MnPd [P4/mmm, no. 123] by DFT (LDA) (remark: not the ground state) → magnetic moment per atom 2.10 μB per atom
half-Heusler MnPtSn by DFT (r2SCAN) → magnetic moment per atom 1.31 μB per atom; vs expt.: saturation moment per atom 1.14 μB (C1b)
Rh2Ni12CuAg [Cmmm] by DFT (r2SCAN) → magnetic moment per atom 0.65 μB per atom
CsCuCoS2 [I-4m2], +4.5% uniaxial strain along [001] by DFT-PBEsol → magnetic moment per atom 0.53 μB per atom
FeN2Zr4 [Cmcm, no. 63], spins alternating (001) planes by hybrid DFT (HSE06) → magnetic moment per atom 0.00 μB per atom
Cu5Co7 [P3m1], on the lattice of Rh5Co7 by DFT-PBEsol → magnetic moment per atom 0.94 μB per atom
CoTi [Pm-3m, no. 221], -2% biaxial strain in the (110) plane by rev-vdW-DF2 → magnetic moment per atom 0.27 μB per atom
InMnPd6 [I4mm, no. 107] by DFT-PBEsol → magnetic moment per atom 0.57 μB per atom
C2ErFe [Amm2, no. 38] by hybrid DFT (HSE06) → magnetic moment per atom 1.32 μB per atom
AlFe7 [Fm-3m, no. 225] by DFT-PBEsol → magnetic moment per atom 1.83 μB per atom
CuZnS2O8 [C2/m], +2.25% biaxial strain in the (001) plane, other dimensions held by DFT (r2SCAN) → magnetic moment per atom 0.08 μB per atom
FeO3Tl [R-3, no. 148], +1.5% shear strain between [1-100] and [11-20] by hybrid DFT (HSE06) → magnetic moment per atom 0.01 μB per atom
AlGd2Rh3 [R-3m, no. 166], at 2.5 GPa by rVV10+U → magnetic moment per atom 2.38 μB per atom
Co4Fe2GeSi3 [Pmm2, no. 25] by vdW-DF-cx → magnetic moment per atom 0.44 μB per atom
Br4Cl2Cs2Ir [I4/mmm, no. 139] by DFT-PBEsol → magnetic moment per atom 0.11 μB per atom
Cs2F4Mn [I4/mmm, no. 139] by DFT (LDA) → magnetic moment per atom 0.00 μB per atom